First-principles data

crystal & theory & remark & result \\
\hline
one tantalum atom on free-standing monolayer 1H-WS2 with oxygen in place of one sulfur of the upper face & r2SCAN+rVV10 & not checked against measurements; a trap on the path costs more to leave; from below, a trap on the path costs more to leave & permeation barrier through the sheet from the upper side, relative to the adsorption site where the atom lands 2.97 eV; out-of-plane diffusion barrier across the sheet from the bottom side, from the landing site 1.76 eV \\
vapor-phase ligand metathesis of WCl6 with AlH(CH3)2 giving WHCl5 and Al(CH3)2Cl & PBE0-D3(BJ)//ωB97X-D3(BJ) & not checked against measurements & H(TS) − H(separated reactants) at 298 K on the singlet (S = 0) surface 11.2 kJ/mol \\